DFT results

DFT (PBEsol) predicts that hexagonal AuMn3V2 (P6_3/mmc, #194) has an elastic modulus C33 of 386.9 GPa, an elastic modulus C44 of 78.20 GPa, a VRH Poisson's ratio of 0.330, a polycrystalline longitudinal sound velocity of 6.036 km/s, a vt (polycrystal) of 3.042 km/s and a θD^el of 436.8 K. DFT (r2SCAN) predicts that rhombohedral Si5C2Ge3 (R3m, #160) has an a of 3.579 Å, a c-axis length of 44.79 Å, a theoretical density of 3.833 g/cm³, an average nearest-neighbor distance of 2.103 Å, a smallest first-neighbour distance of carbon of 1.902 Å and a d_max from C to its first coordination shell of 2.139 Å. DFT (PBEsol) predicts that trigonal AlSiSb (P3m1, #156) (under biaxial strain of -3% in the (11-20) plane) has a strain-induced change in total energy of 18.67 meV atom⁻¹ and a half-trace of the in-plane stress tensor (compression negative) of -3.823 GPa. rSCAN predicts that tetragonal AlTaCo2 (P4/mmm, #123) has a mean atomic volume of 12.5 Å³/atom. HISS gives rhombohedral Cu3Rh2Mo3 (R32, #155) an electronic DOS in a window of about ±0.2 eV centered on the Fermi energy of 0.521 states/eV per atom. DFT-LDA predicts that monoclinic C14H24Ge2 (C2/m, #12) (pressure: 1 GPa) has a computed min. direct gap of 4.405 eV. DFT (r2SCAN) gives monoclinic AlCu2BS4 (C2, #5) a median energy of optical excitations of 6.480 eV. hybrid DFT (HSE06) gives monoclinic NiPd5Ge4 (Pm, #6) an electronic DOS in a window of about ±0.2 eV centered on the Fermi energy of 0.162 states/eV per atom.